Relaxed structures from a DFT study of these cases:
- N on O's site with added H near the interface of amorphous SiO2 on amorphous InGaZnO4
- N on O's site near the interface of amorphous SiO2 on amorphous InGaZnO4

They can include metastable forms and reference structures, such as a clean host or a free molecule. Learned potentials proposed many of the starting structures, and made any amorphous part.

A periodic cell (Ga20HIn20NO149Si35Zn20, charge +5, net moment 1 μB), relaxed in r2SCAN:
246
Lattice="11 0 0 0 11 0 0 0 26.3236" pbc="T T T"
O 6.85 4.53 0.061
Si 9.307 10.03 0.073
Zn 8.707 2.014 0.197
O 7.638 10.05 0.212
O 6.674 1.886 0.33
Zn 0.636 5.789 0.356
O 4.464 10.364 0.354
O 9.867 0.512 0.488
O 1.67 7.465 0.537
Ga 6.153 0.139 0.586
O 1.901 2.465 0.643
O 4.608 3.715 0.652
O 1.736 10.351 0.686
In 5.446 5.854 0.952
O 6.921 7.356 1.033
O 10.02 8.965 1.075
O 9.719 5.78 1.211
In 0.708 0.992 1.535
O 9.184 3.057 1.784
Zn 2.928 3.8 1.82
Ga 0.917 8.757 1.779
In 8.808 7.479 2.025
O 1.193 4.868 2.083
O 5.996 0.057 2.405
Ga 10.524 4.079 2.491
Zn 4.38 9.707 2.474
O 4.339 5.661 2.679
O 2.562 8.747 2.817
Zn 7.874 2.621 2.999
O 10.893 7.67 3.106
O 0.414 10.517 3.083
O 3.355 0.218 3.238
O 0.41 2.375 3.249
O 3.38 3.021 3.604
O 6.171 3.087 3.579
Zn 3.621 7.272 3.619
O 8.169 8.764 3.604
In 4.869 1.474 3.679
Zn 7.348 10.486 3.674
Ga 5.493 4.786 3.838
Zn 0.799 6.076 3.843
O 7.022 5.843 3.893
Ga 2.047 10.244 4.009
O 10.179 4.889 4.119
O 5.089 8.514 4.129
O 8.396 1.158 4.182
Ga 1.852 2.627 4.506
In 10.447 0.856 4.557
Zn 6.817 7.673 4.749
In 9.955 8.484 4.829
O 2.371 6.516 4.885
O 5.992 0.209 5.072
O 1.523 0.977 5.32
In 8.487 5.196 5.266
O 4.755 4.93 5.507
O 1.88 9.384 5.583
O 1.598 3.99 5.745
Zn 4.972 9.591 5.758
O 9.928 10.282 5.813
O 8.521 7.222 5.858
In 7.311 1.411 6.12
Ga 2.993 5.193 6.127
O 10.182 2.397 6.222
O 0.127 7.275 6.154
O 7.385 3.633 6.323
Ga 1.859 7.802 6.468
Ga 5.479 4.001 6.932
Zn 0.081 4.052 6.882
O 6.077 8.3 6.924
N 9.272 1.879 7.034
O 3.876 10.472 7.023
O 5.53 2.118 7.22
In 1.759 10.816 7.191
O 9.474 5.134 7.265
O 3.071 6.678 7.356
Ga 9.905 7.018 7.505
O 3.651 4.102 7.625
Zn 9.7 10.395 7.726
O 7.585 10.933 7.89
Ga 4.41 0.881 7.959
O 6.336 5.22 8.049
Zn 5.174 6.838 7.96
Ga 7.33 8.98 8.057
O 9.182 2.538 8.204
Ga 7.99 4.27 8.219
O 9.118 8.543 8.255
O 1.624 8.869 8.251
O 0.179 0.3 8.525
O 2.721 1.39 8.563
H 6.2 2.566 8.595
Ga 2.599 3.242 8.788
O 0.737 3.572 8.83
O 0.221 6.474 8.838
O 6.784 2.7 9.393
In 2.264 7.118 9.4
Ga 7.017 0.711 9.516
Zn 10.659 1.89 9.471
O 5.165 0.404 9.606
O 4.423 7.553 9.588
Ga 10.698 4.974 9.69
O 8.838 4.788 9.849
O 6.916 9.071 9.864
Zn 0.905 9.566 9.973
In 4.887 9.395 10.315
O 3.471 3.084 10.463
Zn 5.381 3.647 10.687
O 3.108 5.705 10.687
O 6.091 5.457 10.847
O 2.973 10.047 10.935
O 10.395 10.212 10.926
O 7.874 0.4 11.04
In 3.086 1.075 10.97
O 1.392 8.018 11.203
In 8.535 9.294 11.236
O 9.879 2.267 11.274
Ga 7.883 5.586 11.293
O 0.43 4.918 11.361
Ga 4.645 6.481 11.373
Zn 2.321 4.265 11.625
O 8.807 7.118 11.724
O 1.294 1.585 11.913
Ga 10.696 0.677 12.04
O 5.796 2.231 12.026
In 7.919 2.216 12.082
O 4.824 8.257 12.16
In 0.314 6.791 12.499
Zn 10.495 3.761 12.606
O 7.79 4.265 12.616
In 2.717 8.87 12.874
O 3.613 1.128 13.023
O 4.548 5.479 13.125
O 7.648 9.278 13.153
Si 5.17 1.432 13.376
O 5.934 0.01 13.527
O 2.258 6.795 13.504
O 9.871 10.886 13.495
O 2.345 4.12 13.551
O 10.219 5.419 13.673
Zn 8.558 7.61 13.721
O 10.43 8.268 13.691
Ga 5.818 8.951 13.67
O 1.335 10.133 13.78
In 1.952 2.005 14.044
O 10.833 2.486 14.004
In 6.122 4.249 14.028
Si 3.133 5.507 14.013
O 8.247 1.891 14.161
Si 10.83 9.749 14.221
Zn 7.826 10.955 14.238
O 6.606 7.409 14.476
O 5.294 2.486 14.559
O 4.144 9.095 14.57
Si 9.556 2.396 15.032
Si 9.863 5.343 15.259
O 8.735 6.521 15.517
O 9.241 3.886 15.574
O 3.526 5.581 15.56
O 6.53 5.083 15.775
Si 7.08 6.563 15.799
O 10.365 9.824 15.777
O 2.158 1.962 16.004
O 0.197 5.63 16.087
Si 4.14 9.607 16.146
O 9.914 1.387 16.221
O 5.487 10.509 16.254
O 7.951 10.755 16.432
O 2.829 10.457 16.477
Si 9.585 10.88 16.721
O 4.429 3.64 17.04
Si 3.67 5.046 17.099
Si 2.526 0.918 17.16
O 6.742 7.335 17.156
O 4.323 8.398 17.179
Si 6.554 0.129 17.293
O 6.341 1.722 17.439
Si 0.66 5.5 17.635
O 2.169 4.928 17.694
O 3.833 1.338 18.037
Si 4.989 2.473 17.989
O 4.564 6.021 18.038
Si 5.34 7.429 17.988
O 1.306 0.759 18.188
O 0.589 6.988 18.265
O 9.939 10.653 18.255
O 10.624 4.522 18.394
O 6.536 10.443 18.751
Si 10.967 0.651 19.053
O 10.154 2.033 19.143
O 5.334 3.114 19.437
O 5.803 8.017 19.429
Si 10.382 3.534 19.65
O 2.603 8.046 19.621
Si 1.119 7.397 19.727
Si 5.883 9.566 19.955
O 4.338 9.926 20.282
O 3.151 4.227 20.438
O 0.156 8.476 20.45
O 0.317 0.1 20.514
O 9.075 3.995 20.502
O 0.688 3.516 20.6
O 1.203 6.068 20.638
Si 4.711 3.923 20.677
O 5.408 5.376 20.946
Si 3.332 8.8 20.861
Si 1.736 4.622 21.084
Si 0.637 9.757 21.331
O 6.66 9.771 21.353
O 2.199 9.57 21.717
O 4.055 7.652 21.772
O 4.87 3.033 22.022
Si 8.774 3.982 22.078
Si 5.031 6.418 22.126
O 7.474 3.115 22.474
O 8.57 5.492 22.639
O 1.866 4.68 22.706
O 6.41 7.049 22.678
O 10.853 9.851 22.727
O 10.12 3.469 22.834
O 8.853 8.136 22.771
Si 6.743 10.449 22.835
O 6.046 0.901 22.905
Si 6.059 2.501 22.96
Si 7.939 6.869 23.125
O 8.337 10.705 23.079
O 4.341 5.536 23.339
Si 9.423 9.546 23.337
Si 2.906 5.01 23.875
O 6.111 9.579 24.053
Si 10.509 3.47 24.387
O 5.724 2.981 24.496
O 0.638 2.343 24.686
O 2.934 3.647 24.795
O 2.385 6.258 24.814
O 7.856 6.816 24.779
O 9.645 9.473 24.943
O 2.848 0.874 25.124
O 9.055 3.186 25.119
O 10.838 4.922 25.101
O 2.845 9.054 25.067
Si 2.129 2.342 25.334
In 6.454 8.282 25.527
Si 2.851 7.546 25.691
In 8.737 5.207 25.79
Si 2.97 10.446 25.912
Si 5.877 3.239 26.066
O 4.433 7.305 26.136

A periodic cell (Ga20HIn20NO149Si35Zn20, charge +5, net moment 1 μB), relaxed in r2SCAN:
246
Lattice="11 0 0 0 11 0 0 0 26.3236" pbc="T T T"
O 6.832 4.472 0.076
Si 9.31 9.969 0.079
Zn 8.708 1.944 0.201
O 7.64 9.975 0.188
O 6.661 1.813 0.29
O 4.44 10.286 0.331
Zn 0.604 5.713 0.384
Ga 6.142 0.058 0.512
O 9.863 0.446 0.525
O 1.645 7.383 0.546
O 1.876 2.406 0.653
O 4.596 3.631 0.661
O 1.699 10.273 0.682
In 5.426 5.79 0.973
O 6.888 7.301 1.038
O 9.997 8.893 1.089
O 9.681 5.7 1.241
In 0.718 0.918 1.58
O 9.182 2.959 1.81
Zn 2.904 3.752 1.82
Ga 0.893 8.672 1.781
In 8.769 7.414 2.028
O 1.159 4.793 2.111
O 5.994 10.986 2.337
Zn 4.358 9.624 2.436
Ga 10.495 4.004 2.528
O 4.323 5.582 2.695
O 2.532 8.67 2.809
Zn 7.883 2.492 3.024
O 3.291 0.189 3.077
O 10.857 7.59 3.101
O 0.408 10.443 3.137
O 0.403 2.299 3.308
In 4.844 1.413 3.51
O 3.382 2.976 3.607
O 6.18 3.01 3.577
Zn 3.615 7.214 3.633
O 8.116 8.681 3.635
Zn 7.253 10.381 3.673
Ga 5.458 4.698 3.876
Zn 0.752 6.011 3.875
O 6.97 5.779 3.982
Ga 2.077 10.189 3.989
O 5.059 8.488 4.106
O 8.401 1.015 4.211
O 10.146 4.791 4.167
Ga 1.857 2.593 4.525
In 10.472 0.77 4.637
Zn 6.767 7.612 4.849
In 9.899 8.422 4.802
O 2.346 6.446 4.877
O 5.879 0.183 5.002
O 1.626 0.913 5.332
In 8.431 5.079 5.321
O 4.712 4.828 5.538
O 2.354 9.37 5.59
O 1.638 3.901 5.833
Zn 4.853 9.562 5.773
O 8.557 7.109 5.876
O 10.157 10.148 5.885
In 7.252 1.363 6.055
O 0.125 7.282 6.121
H 4.4 2.094 6.183
Ga 2.985 5.192 6.184
O 10.188 2.236 6.311
O 7.296 3.507 6.392
Ga 1.851 7.811 6.402
O 5.115 2.111 6.836
O 6.158 8.337 6.823
Zn 0.056 3.93 6.901
N 9.22 1.717 7.076
Ga 5.49 4.071 7.058
In 1.959 10.844 7.21
O 9.443 4.993 7.279
O 3.035 6.729 7.345
Ga 9.839 6.92 7.439
O 4.04 10.312 7.361
O 7.067 0.102 7.825
O 3.69 4.226 7.755
Zn 10.361 9.881 7.816
O 6.438 5.386 7.935
Zn 5.266 6.953 7.993
Ga 7.329 9.173 7.987
Ga 4.548 0.837 8.121
O 1.412 8.905 8.148
O 9.077 8.528 8.189
O 9.119 2.335 8.265
Ga 7.912 4.162 8.314
O 2.826 1.45 8.508
O 0.373 0.3 8.588
Ga 2.6 3.266 8.809
O 0.727 3.543 8.845
O 0.171 6.456 8.784
O 6.649 2.904 9.183
In 2.21 7.165 9.348
Ga 7.012 1.073 9.444
Zn 10.659 1.83 9.491
O 4.384 7.658 9.54
Ga 10.686 4.959 9.673
O 5.166 0.59 9.829
O 6.922 9.078 9.794
O 8.836 4.772 9.871
Zn 1.056 9.736 10.088
In 4.916 9.486 10.268
O 3.462 3.154 10.484
Zn 5.409 3.702 10.561
O 3.103 5.796 10.655
O 6.095 5.547 10.798
O 7.901 0.55 10.898
O 2.957 10.121 10.887
O 10.413 10.302 10.931
In 3.152 1.153 11.02
In 8.525 9.414 11.139
O 1.397 8.072 11.164
O 9.931 2.326 11.3
O 0.446 4.981 11.336
Ga 7.89 5.664 11.265
Ga 4.643 6.561 11.328
Zn 2.342 4.359 11.612
O 8.846 7.187 11.677
O 1.339 1.618 11.957
O 5.825 2.355 12.042
Ga 10.726 0.744 12.088
In 7.952 2.315 12.061
O 4.828 8.351 12.119
In 0.276 6.859 12.447
Zn 10.565 3.814 12.614
O 7.794 4.363 12.603
In 2.736 8.895 12.866
O 7.656 9.368 13.05
O 3.663 1.183 13.056
O 4.543 5.584 13.099
Si 5.217 1.523 13.386
O 5.98 0.098 13.533
O 2.362 4.184 13.536
O 2.236 6.855 13.486
O 9.892 10.931 13.522
Ga 5.837 9.054 13.628
O 10.248 5.466 13.66
Zn 8.555 7.699 13.659
O 10.431 8.309 13.695
O 1.351 10.152 13.761
O 10.864 2.534 14.018
In 6.117 4.334 13.969
Si 3.133 5.581 13.996
O 8.28 1.952 14.132
In 1.993 2.081 14.057
Zn 7.872 0.014 14.21
Si 10.851 9.78 14.227
O 6.652 7.54 14.455
O 4.167 9.155 14.547
O 5.326 2.572 14.572
Si 9.573 2.451 15.029
Si 9.871 5.4 15.241
O 3.527 5.631 15.544
O 8.746 6.58 15.488
O 9.249 3.942 15.562
O 6.508 5.187 15.714
Si 7.096 6.65 15.764
O 10.401 9.866 15.785
O 2.165 2.017 16.018
O 0.199 5.674 16.087
Si 4.156 9.651 16.129
O 9.909 1.432 16.22
O 5.506 10.542 16.256
O 7.968 10.78 16.433
O 2.847 10.508 16.456
Si 9.6 10.918 16.718
O 4.455 3.679 17.025
Si 3.685 5.081 17.077
O 6.748 7.399 17.133
Si 2.543 0.959 17.158
O 4.318 8.436 17.161
Si 6.572 0.155 17.298
O 6.362 1.75 17.439
Si 0.673 5.514 17.627
O 2.184 4.946 17.674
O 3.852 1.379 18.032
Si 5.011 2.51 17.976
O 4.575 6.058 18.018
Si 5.345 7.469 17.965
O 1.327 0.785 18.189
O 9.958 10.675 18.249
O 0.609 6.991 18.281
O 10.641 4.529 18.386
O 6.536 10.474 18.763
Si 10.988 0.664 19.052
O 10.163 2.04 19.144
O 5.355 3.151 19.425
O 5.803 8.04 19.414
Si 10.393 3.543 19.64
O 2.623 8.04 19.647
Si 1.135 7.395 19.744
Si 5.889 9.581 19.96
O 4.345 9.932 20.312
O 3.165 4.246 20.436
O 0.342 0.105 20.509
O 9.088 4 20.498
O 0.168 8.479 20.452
O 0.7 3.516 20.59
Si 4.723 3.935 20.674
O 1.21 6.072 20.666
Si 3.344 8.799 20.887
O 5.423 5.382 20.973
Si 1.745 4.617 21.085
Si 0.645 9.761 21.331
O 6.667 9.755 21.368
O 2.202 9.566 21.737
O 4.069 7.654 21.804
O 4.873 3.019 22.004
Si 8.774 3.962 22.071
Si 5.028 6.408 22.16
O 7.474 3.09 22.457
O 8.562 5.467 22.644
O 1.865 4.63 22.707
O 10.838 9.857 22.714
O 10.11 3.439 22.837
O 6.4 7.028 22.751
O 8.852 8.113 22.789
O 6.041 0.881 22.908
Si 6.056 2.483 22.948
Si 6.733 10.426 22.854
Si 7.947 6.842 23.149
O 8.323 10.674 23.128
O 4.327 5.505 23.352
Si 9.428 9.525 23.351
Si 2.899 4.949 23.883
O 6.086 9.575 24.085
Si 10.491 3.416 24.392
O 5.717 2.968 24.482
O 0.619 2.289 24.688
O 2.921 3.58 24.798
O 2.363 6.183 24.828
O 7.883 6.782 24.805
O 9.692 9.441 24.95
O 2.815 0.807 25.133
O 9.038 3.122 25.123
O 10.816 4.864 25.119
O 2.809 8.976 25.069
Si 2.107 2.28 25.342
In 6.425 8.21 25.511
Si 2.825 7.472 25.698
In 8.719 5.142 25.802
Si 2.935 10.372 25.909
Si 5.865 3.179 26.059
O 4.41 7.235 26.143

A periodic cell (Ga20HIn20NO149Si35Zn20, charge +4), relaxed in r2SCAN:
246
Lattice="11 0 0 0 11 0 0 0 26.3236" pbc="T T T"
O 6.816 4.515 0.067
Si 9.276 10.021 0.069
Zn 8.679 1.999 0.187
O 7.606 10.05 0.198
Zn 0.625 5.801 0.284
O 4.428 10.369 0.284
O 6.639 1.872 0.374
O 9.847 0.507 0.456
Ga 6.102 0.117 0.589
O 1.871 2.428 0.603
O 1.657 7.478 0.567
O 4.571 3.704 0.651
O 1.712 10.336 0.668
In 5.438 5.84 0.99
O 6.919 7.33 1.026
O 9.727 5.811 1.149
O 9.98 8.967 1.081
In 0.682 0.972 1.529
O 9.112 3.119 1.724
Zn 2.897 3.754 1.793
Ga 0.898 8.79 1.804
O 1.183 4.851 1.991
In 8.802 7.453 2.035
Ga 10.49 4.083 2.429
O 5.893 10.973 2.393
Zn 4.308 9.712 2.542
O 4.351 5.639 2.712
Zn 7.815 2.591 2.937
O 2.538 8.761 2.869
O 10.894 7.7 3.102
O 0.362 10.525 3.079
O 3.268 0.257 3.23
O 0.382 2.401 3.175
O 3.345 3.02 3.588
O 6.138 3.053 3.62
Zn 3.653 7.263 3.591
O 8.117 8.678 3.628
Zn 7.282 10.404 3.648
In 4.826 1.452 3.709
Zn 0.808 6.056 3.67
Ga 5.473 4.758 3.917
O 8.324 1.047 3.954
O 10.145 5.016 3.972
O 7.023 5.766 3.952
Ga 1.96 10.319 4.055
O 5.076 8.466 4.203
In 10.323 0.99 4.544
Ga 1.806 2.62 4.47
O 2.342 6.444 4.789
Zn 6.802 7.566 4.844
In 9.877 8.402 4.833
O 5.932 0.148 5.036
O 1.421 0.977 5.295
In 8.53 5.021 5.29
O 4.693 4.934 5.568
O 1.925 9.405 5.63
O 9.754 2.791 5.726
O 1.535 3.965 5.715
O 9.769 10.295 5.684
Zn 4.988 9.545 5.842
O 8.545 7.097 5.875
In 7.195 1.406 6.099
Ga 2.925 5.144 6.161
O 0.106 7.401 6.208
Ga 1.887 7.691 6.168
O 7.215 3.773 6.439
H 9.973 10.582 6.6
N 9.169 1.842 6.691
Zn 10.989 3.862 6.839
O 6.171 8.235 6.935
Ga 5.37 3.946 7.007
O 5.356 2.079 7.061
O 3.909 10.364 7.174
In 1.808 10.804 7.25
O 9.48 5.069 7.303
O 2.939 6.718 7.312
Ga 9.865 6.9 7.483
O 3.519 4.103 7.657
O 7.258 10.964 7.831
Ga 4.424 0.86 8.008
O 9.107 2.481 7.954
Ga 7.391 9.094 8.036
O 10.975 0.329 8.062
Zn 5.297 6.86 8.082
Ga 7.931 4.057 8.279
O 9.126 8.448 8.262
O 6.073 5.049 8.361
O 2.699 1.336 8.592
O 1.489 9.101 8.641
Ga 2.505 3.164 8.793
O 0.663 3.516 8.77
Zn 10.543 9.602 8.75
O 0.234 6.5 8.862
Zn 10.485 1.784 9.184
Ga 6.977 0.896 9.397
In 2.257 7.174 9.374
O 4.367 7.664 9.545
O 6.964 2.78 9.585
Ga 10.711 4.953 9.644
O 5.133 0.494 9.717
O 8.849 4.847 9.801
O 6.955 8.946 9.845
Zn 5.396 4.006 10.079
O 3.546 3.178 10.385
In 4.986 9.418 10.358
Zn 1.396 9.74 10.544
O 3.167 5.773 10.72
O 10.498 10.257 10.729
O 7.853 0.376 10.902
O 6.156 5.597 10.981
In 3.382 1.214 11.105
O 9.904 2.27 11.058
Ga 7.966 5.689 11.243
In 8.55 9.333 11.194
O 3.179 10.158 11.2
O 0.442 4.913 11.341
O 1.593 8.006 11.355
Ga 4.659 6.505 11.524
Zn 2.357 4.3 11.611
In 7.847 2.332 11.71
O 8.904 7.196 11.705
Ga 10.742 0.816 11.893
O 1.423 1.551 11.866
O 5.808 2.374 12.237
O 4.909 8.273 12.222
Zn 10.249 3.874 12.515
O 8.048 4.296 12.514
In 0.423 6.771 12.522
In 2.844 8.835 13.057
O 7.73 9.327 13.117
O 3.68 1.218 13.185
O 4.612 5.489 13.213
O 9.988 10.906 13.308
Si 5.248 1.465 13.543
O 2.411 4.117 13.546
O 2.322 6.778 13.606
O 10.512 8.3 13.634
O 5.954 10.994 13.553
O 10.266 5.496 13.685
Zn 8.65 7.658 13.722
Ga 5.907 9.008 13.713
O 10.83 2.556 13.848
O 1.427 10.144 13.824
O 8.294 1.941 13.943
In 6.235 4.123 13.88
Zn 7.916 0.055 14.016
In 1.919 2.038 14.023
Si 3.193 5.475 14.076
Si 10.891 9.791 14.136
O 6.734 7.519 14.517
O 4.235 9.073 14.663
O 5.467 2.439 14.775
Si 9.557 2.423 14.878
Si 9.897 5.349 15.254
O 9.243 3.89 15.484
O 6.566 5.085 15.594
O 3.517 5.556 15.636
O 8.792 6.527 15.561
O 10.319 9.87 15.655
Si 7.127 6.545 15.77
O 2.157 1.932 15.988
O 9.924 1.414 16.072
O 0.24 5.564 16.091
Si 4.185 9.617 16.224
O 5.486 10.569 16.312
O 7.955 10.806 16.428
O 2.842 10.427 16.534
Si 9.583 10.928 16.628
O 4.468 3.648 17.109
Si 2.545 0.918 17.16
Si 3.671 5.027 17.163
O 6.757 7.21 17.178
Si 6.594 0.151 17.323
O 4.396 8.411 17.251
O 6.391 1.734 17.545
Si 0.666 5.469 17.646
O 2.167 4.885 17.76
O 3.856 1.333 18.034
Si 5.013 2.463 18.037
Si 5.381 7.386 18.025
O 4.538 6.019 18.108
O 9.992 10.68 18.147
O 1.346 0.803 18.222
O 0.591 6.972 18.244
O 10.594 4.53 18.404
O 6.581 10.409 18.76
Si 10.97 0.66 19.013
O 10.138 2.033 19.11
O 5.314 3.079 19.509
O 5.864 7.978 19.46
Si 10.342 3.528 19.642
O 2.588 8.046 19.601
Si 1.109 7.391 19.706
Si 5.91 9.539 19.954
O 4.355 9.896 20.253
O 0.139 8.465 20.426
O 0.25 0.086 20.483
O 9.016 3.964 20.477
O 3.107 4.191 20.468
O 0.634 3.522 20.614
O 1.191 6.068 20.626
Si 4.665 3.899 20.722
Si 3.317 8.804 20.835
O 5.356 5.357 20.975
Si 1.694 4.619 21.094
Si 0.607 9.754 21.302
O 6.66 9.761 21.363
O 2.18 9.599 21.667
O 4.013 7.652 21.764
O 4.805 3.023 22.079
Si 8.717 3.976 22.054
Si 4.985 6.42 22.135
O 7.414 3.12 22.465
O 8.524 5.495 22.589
O 1.814 4.704 22.716
O 6.368 7.05 22.672
O 10.833 9.828 22.707
O 10.059 3.455 22.806
O 8.82 8.129 22.768
Si 6.733 10.436 22.842
O 6.026 0.884 22.903
Si 6.019 2.483 22.98
Si 7.9 6.862 23.112
O 8.327 10.702 23.087
Si 9.406 9.533 23.336
O 4.289 5.555 23.357
Si 2.863 5 23.89
O 6.104 9.556 24.049
Si 10.456 3.457 24.358
O 5.706 2.941 24.523
O 0.591 2.335 24.646
O 2.902 3.613 24.766
O 7.817 6.789 24.762
O 2.346 6.219 24.874
O 9.626 9.453 24.941
O 2.811 9.02 25.049
O 2.777 0.839 25.063
O 9.007 3.167 25.095
O 10.788 4.911 25.055
Si 2.081 2.312 25.297
In 6.432 8.267 25.538
Si 2.832 7.533 25.72
In 8.7 5.187 25.789
Si 2.933 10.427 25.877
Si 5.847 3.219 26.09
O 4.414 7.288 26.154

A periodic cell (Ga20HIn20NO149Si35Zn20, charge +5, net moment 1 μB), relaxed in r2SCAN:
246
Lattice="11 0 0 0 11 0 0 0 26.3236" pbc="T T T"
Si 9.357 10.073 0.117
O 7.685 10.013 0.22
O 6.682 1.86 0.385
O 4.61 10.276 0.377
Zn 0.482 5.725 0.483
O 9.845 0.553 0.643
Zn 8.709 2.161 0.576
O 4.578 3.662 0.608
O 1.619 7.385 0.559
Ga 6.251 0.12 0.684
O 1.923 2.398 0.672
O 1.893 10.309 0.785
In 5.38 5.762 0.9
O 9.575 5.955 0.994
O 6.61 7.493 1.163
O 10.033 9.01 1.158
In 0.763 0.868 1.566
In 8.625 7.516 1.83
Zn 2.918 3.669 1.885
Ga 1.015 8.676 1.865
O 9.037 3.229 2.149
O 1.088 4.699 2.16
O 6.185 10.917 2.539
O 4.31 5.453 2.662
Zn 4.77 9.367 2.669
Ga 10.668 3.665 2.829
O 2.802 8.613 2.782
O 6.088 2.994 3.136
O 0.07 7.512 3.105
O 0.344 2.006 3.246
O 0.715 10.284 3.167
O 3.212 2.572 3.492
Zn 7.902 2.568 3.509
Zn 3.621 7.028 3.618
O 8.228 8.573 3.599
Zn 7.741 10.385 3.561
In 4.955 1.409 3.683
Ga 5.586 4.654 3.759
Zn 0.883 5.898 3.789
O 7.112 5.688 3.862
Ga 2.325 10.009 4.075
O 4.061 10.627 4.086
O 5.185 8.118 4.227
O 8.553 0.919 4.37
O 10.415 4.556 4.495
In 10.733 0.648 4.723
In 10.003 8.228 4.75
O 2.439 6.182 4.924
Zn 6.871 7.434 4.862
Ga 2.711 2.22 5.211
In 8.47 5.024 5.327
O 1.816 0.614 5.405
O 4.861 4.671 5.455
O 7.362 3.229 5.581
O 2.515 9.01 5.644
O 6.716 10.263 5.641
Zn 4.665 9.204 5.737
O 4.495 1.917 5.893
O 8.589 7.037 5.877
O 10.323 9.928 5.85
O 0.14 7.031 6.11
O 1.992 3.574 6.305
Zn 10.996 3.779 6.32
Ga 3.244 5.043 6.253
O 10.304 1.947 6.368
Ga 1.866 7.482 6.421
In 8.231 1.559 6.484
N 7.468 10.32 6.634
Ga 5.68 3.474 6.675
O 6.157 7.788 7.005
In 2.139 10.531 7.243
O 9.46 4.765 7.266
O 4.291 10.161 7.374
O 2.95 6.397 7.46
Ga 9.972 6.607 7.503
Ga 4.652 0.934 7.663
O 6.311 1.762 7.665
O 6.628 4.811 7.731
Zn 10.54 9.476 7.732
O 4.106 3.952 7.88
Ga 7.478 8.657 7.882
O 1.47 8.65 8.106
O 2.899 1.319 8.239
H 4.214 8.407 8.228
O 9.21 8.183 8.278
Zn 10.575 1.694 8.41
Ga 2.486 3.11 8.401
Zn 5.715 6.475 8.38
O 0.467 0.019 8.463
O 8.641 2.183 8.539
Ga 8.038 4.011 8.634
O 0.655 3.323 8.757
O 0.302 6.205 8.803
O 4.298 7.955 9.088
In 2.207 7.03 9.396
Ga 6.867 1.465 9.548
O 6.988 9.361 9.524
O 5.1 0.696 9.722
Zn 4.931 4.125 9.744
Ga 10.81 4.693 9.72
O 8.96 4.975 9.922
O 6.694 3.3 10.005
Zn 1.03 9.788 10.098
O 3.221 3.164 10.233
In 4.965 9.642 10.155
O 6.277 6.3 10.404
O 3.585 5.786 10.524
O 10.311 10.437 10.725
O 2.941 10.154 10.825
In 3.12 1.207 10.851
O 7.744 0.774 11.022
In 8.467 9.58 11.003
O 1.418 8.096 11.1
Ga 7.954 5.955 11.185
O 0.65 5.069 11.308
O 9.876 2.713 11.41
Zn 2.515 4.413 11.522
Ga 4.867 6.622 11.583
O 8.98 7.41 11.634
Ga 10.507 0.999 11.713
O 1.264 1.548 11.858
In 7.861 2.815 11.886
O 4.843 8.474 12.027
In 0.199 6.947 12.359
O 5.786 2.612 12.548
O 7.536 4.803 12.554
Zn 10.919 3.876 12.719
In 2.703 9.001 12.807
O 3.622 1.102 12.934
O 7.581 9.467 12.89
O 4.568 5.678 13.164
O 9.903 0.107 13.286
O 2.352 4.267 13.421
O 2.241 6.955 13.408
Si 5.065 1.495 13.532
Zn 7.905 0.279 13.645
O 10.277 5.545 13.619
Zn 8.553 7.893 13.625
O 10.461 8.476 13.613
Ga 5.794 9.192 13.641
O 5.925 0.14 13.667
O 1.349 10.337 13.803
In 1.778 1.593 13.946
O 8.226 2.172 13.984
In 6.034 4.284 13.988
Si 3.059 5.641 13.962
Si 10.783 9.977 14.109
O 10.905 2.612 14.167
O 6.61 7.699 14.424
O 4.073 9.249 14.512
O 5 2.563 14.76
Si 9.482 2.572 14.98
Si 9.815 5.498 15.181
O 8.684 6.693 15.368
O 9.132 4.07 15.479
O 3.43 5.648 15.52
O 6.435 5.273 15.64
O 10.259 10.08 15.632
Si 7.034 6.737 15.69
O 2.443 1.942 15.804
O 0.086 5.722 16.118
Si 4.051 9.66 16.135
O 9.653 1.564 16.211
O 5.362 10.586 16.303
O 7.854 10.752 16.546
O 2.729 10.466 16.566
Si 9.449 0.024 16.677
O 4.407 3.714 17.036
Si 2.53 0.999 17.122
Si 3.591 5.099 17.056
O 6.682 7.407 17.099
O 4.238 8.386 17.075
Si 6.474 0.174 17.322
O 6.286 1.781 17.416
O 2.09 4.923 17.639
Si 0.583 5.519 17.647
Si 5.273 7.471 17.929
O 1.194 1.121 17.998
Si 4.961 2.542 17.993
O 4.486 6.068 18
O 3.786 1.419 18.055
O 9.978 10.761 18.16
O 0.572 6.998 18.293
O 10.567 4.543 18.444
O 6.391 10.542 18.804
Si 10.958 0.769 18.981
O 10.052 2.074 19.27
O 5.327 3.163 19.436
O 5.709 8.071 19.367
Si 10.326 3.589 19.735
O 2.577 8.048 19.681
Si 1.089 7.401 19.761
Si 5.805 9.591 19.975
O 0.498 0.093 20.329
O 3.121 4.225 20.398
O 4.276 9.936 20.386
O 0.105 8.483 20.451
O 0.662 3.519 20.635
Si 4.678 3.943 20.683
O 9.089 4.13 20.66
O 1.169 6.069 20.667
Si 3.284 8.79 20.945
O 5.355 5.398 20.954
Si 1.726 4.622 21.09
Si 0.601 9.794 21.277
O 6.643 9.718 21.35
O 4.037 7.652 21.84
O 2.119 9.527 21.791
O 4.842 3.049 22.023
Si 8.765 3.977 22.231
Si 5.021 6.415 22.166
O 7.437 3.111 22.512
O 6.443 7.022 22.633
O 10.704 10.019 22.584
O 1.894 4.647 22.696
O 5.985 0.87 22.805
Si 6.648 10.402 22.835
O 8.909 8.102 22.92
Si 6.016 2.463 22.954
O 10.078 3.365 22.957
O 8.558 5.427 23.015
O 8.215 10.641 23.201
Si 7.905 6.899 23.265
O 4.352 5.524 23.386
Si 9.408 9.586 23.389
Si 2.895 4.991 23.891
O 5.94 9.54 24.011
O 5.692 2.858 24.509
Si 10.522 3.332 24.505
O 0.682 2.218 24.722
O 2.916 3.624 24.805
O 2.314 6.259 24.753
O 7.696 6.92 24.903
O 9.801 9.621 24.973
O 2.861 9.024 25.125
O 2.956 0.838 25.194
O 10.869 4.802 25.159
O 9.095 3.054 25.292
Si 2.175 2.29 25.371
In 8.704 5.17 25.624
In 6.208 8.342 25.583
Si 2.773 7.491 25.693
Si 3.085 10.403 25.97
Si 5.87 3.173 26.067
O 4.343 7.201 26.118
O 6.823 4.504 26.305
